{"compound": "K4Sr2TiP4", "space_group": "Cc, #9", "method": "r2SCAN+rVV10", "Ti-site Vzz [×10²¹ V/m²]": -1.03, "quadrupole asymmetry parameter for titanium": 0.21, "Ti quadrupolar coupling magnitude [MHz]": 6.13, "highest-frequency Ti NQR line [MHz]": 1.31}
{"compound": "Pb2AcPaS6", "space_group": "R3, #146", "method": "r2SCAN+rVV10", "Ac-site Vzz [×10²¹ V/m²]": 12.8, "quadrupole asymmetry parameter for actinium": 0.00, "Pa-site Vzz [×10²¹ V/m²]": 5.01, "quadrupole asymmetry parameter for protactinium": 0.00}
{"compound": "La5Ni2As", "space_group": "I4/mcm", "method": "r2SCAN meta-GGA", "Ni-site Vzz [×10²¹ V/m²]": -3.87, "quadrupole asymmetry parameter for nickel": 0.05, "Ni quadrupolar coupling magnitude [MHz]": 15.1, "highest-frequency Ni NQR line [MHz]": 7.58, "As-site Vzz [×10²¹ V/m²]": -3.38, "quadrupole asymmetry parameter for arsenic": 0.00}
{"compound": "Co3TeO8", "space_group": "P1, #1", "method": "r2SCAN+U", "Te-site Vzz [×10²¹ V/m²]": -2.70, "quadrupole asymmetry parameter for tellurium": 0.23}
{"compound": "(C4H10O2N)Cl·H2O", "space_group": "P1, #1", "method": "r2SCAN+rVV10", "N-site Vzz [×10²¹ V/m²]": 2.38, "quadrupole asymmetry parameter for nitrogen": 0.39, "N quadrupolar coupling magnitude [MHz]": 1.18, "highest-frequency N NQR line [MHz]": 0.998, "Cl-site Vzz [×10²¹ V/m²]": -2.77, "quadrupole asymmetry parameter for chlorine": 0.62}
{"compound": "Tl3NbS4", "space_group": "P-1, #2", "method": "r2SCAN+rVV10", "Nb-site Vzz [×10²¹ V/m²]": -2.61, "quadrupole asymmetry parameter for niobium": 0.07, "Nb quadrupolar coupling magnitude [MHz]": 20.2, "highest-frequency Nb NQR line [MHz]": 3.36}
{"compound": "Na2Mn2OSe2", "space_group": "I4/mmm", "method": "r2SCAN meta-GGA", "Se-site Vzz [×10²¹ V/m²]": 3.80, "quadrupole asymmetry parameter for selenium": 0.00}
{"compound": "Cr(PO4)(OH)", "space_group": "P-1, #2", "method": "r2SCAN+U", "H-site Vzz [×10²¹ V/m²]": 3.51, "quadrupole asymmetry parameter for hydrogen": 0.11, "H quadrupolar coupling magnitude [MHz]": 0.242, "highest-frequency H NQR line [MHz]": 0.189, "P-site Vzz [×10²¹ V/m²]": -1.37, "quadrupole asymmetry parameter for phosphorus": 0.63}